First-principles data

We ran r²SCAN+rVV10//rev-vdW-DF2 on CH3C(C)CCCH3(a) → 2 CH3CC(a) over Ru(10-11) (remark: the same calculation in rev-vdW-DF2 missed its lab check) and found that its activation barrier from the adsorbed reactant is 0.81 eV.

When the reaction MoH2Cp2* → MoHCp2* + H* on Mo(110) precovered with 11.4 O per nm² (periodic surface cell of 1.75 square nanometres) is calculated with r²SCAN+rVV10//rev-vdW-DF2 (remark: the same calculation in rev-vdW-DF2 missed its lab check on clean surfaces' barriers; the layer has a lower arrangement that the search missed; the barrier may be far too high, as the path may not begin at the reactant's lowest pose; the layer rearranges into a higher form than its reference, and a lower one may exist; a lower path, on which other bonds change too, may exist), the activation barrier from the adsorbed reactant is 1.84 eV and the energy of the transition state relative to the gas-phase reactant is -0.55 eV.